DFT results

Task: estimate the PBEsol ΔSCF on HSE06 geometries result for an Al atom (bonded to 1 H at 1.61 Å and 4 O at 1.83 to 1.99 Å; bonded to the added H; 4.7 Å into the amorphous Al2O3 from the interface at the Ga face (0001) of GaN) at interstitial H (charge -1; 4.2 Å into the amorphous Al2O3 from the interface at the Ga face (0001) of GaN) in a stack of Al₂O₃ layer on the (0001) surface of GaN (remark: atoms' shifts narrowly missed their lab check; one small model of the interface; the glass has partly ordered; the frozen core made Al's shifts 12% off in test molecules).
Answer: Al 2p chemical shift from the average binding energy in the bulk-like region of the amorphous Al₂O₃ in the absence of the defect -0.98 eV, initial-state contribution to the Al 2p core-level shift relative to the mean line position inside defect-free amorphous Al₂O₃ -0.80 eV and Al 2p final-state shift, referenced to the mean peak position in the interior of the pristine amorphous Al₂O₃ -0.18 eV

Task: estimate the r2SCAN ΔSCF on HSE06 geometries result for an Al atom (bonded to 3 N at 1.87 to 1.89 Å and 1 S at 2.24 Å; bonded to the added S; 1.7 Å into the Al0.25Ga0.75N from the interface at the N face (000-1) of Al0.25Ga0.75N) at an N dangling bond (backed by two Ga and one Al) with S in place of the N (charge 0; 0.6 Å into the Al0.25Ga0.75N from the interface at the N face (000-1) of Al0.25Ga0.75N) in a stack of Al₂O₃ layer on the (0001) surface of Al₀.₂₅Ga₀.₇₅N (remark: atoms' shifts narrowly missed their lab check; one small model of the interface; the glass has partly ordered; the frozen core made Al's shifts 12% off in test molecules).
Answer: XPS binding-energy shift of Al 2p from the same atom's defect-free value 0.02 eV

Task: estimate the PBEsol ΔSCF on r2SCAN geometries result for Sr on La's site next to a vacancy of O in rhombohedral LaAlO3 (R-3c) (charge +1, atom: Al with 5 O at 1.77 to 1.87 Å, 2.1 Å from the defect) (remark: such values missed their lab check, which had only other elements).
Answer: Al 2p core-level shift (CLS) referenced to the ideal bulk crystal 0.19 eV

Q: What does HSE06 ΔSCF on r2SCAN geometries give for Hf_Al-Hᵢ in α-aluminum oxide (No. 167) (charge -2, atom: Al with 3 O at 1.79 to 1.84 Å, 2.1 Å from the defect) (remark: such values missed their lab check, which had only other elements)?
A: The Al 2p core-level shift (CLS) referenced to the ideal bulk crystal is -2.58 eV.